Q: What does DFT (r2SCAN) give for cubic AuCa2Sb (Fm-3m, #225)?
A: The QTAIM atomic charge q(Au) is -1.22 e.

Q: What does DFT (r2SCAN) give for cubic AuInTh (F-43m, #216)?
A: The QTAIM atomic charge q(Au) is -1.71 e.